Calculations on NaSr₃PdO₆ (R-3c) with DFT (r2SCAN) yield a rms displacement at 298 K (O, c) of 0.081 Å and a rms displacement at 298 K (O, perpendicular to c) of 0.086 Å.
With HSE06+SOC, we obtain for negative charge carriers (e⁻) in NaAsS₂ (P2₁/c) a highest power factor over relaxation time (300 K) of 6.2 ×10¹⁰ W/(m K² s), a highest power factor over relaxation time (600 K) of 19 ×10¹⁰ W/(m K² s) and a highest power factor over relaxation time (900 K) of 34 ×10¹⁰ W/(m K² s).